crystal  space group  system  theory  result
rubidium hexafluorosilicate (Rb2SiF6)  Fm-3m  -  r²SCAN+rVV10  theoretical band-gap energy 8.4 eV
Cr7Nb6  R-3m  (01-15) slab  r²SCAN  WF 4.0 eV
rubidium tetratitanate (Rb2Ti4O9)  C2/m  -  r²SCAN  E_f -3.1 eV atom⁻¹
D019 Rh3Mo  -  (0001) slab  RPBE  H adsorption energy (RPBE) -0.56 eV; OH adsorption energy (RPBE) -0.37 eV; ΔE_H* − ΔE_OH* from RPBE -0.20 eV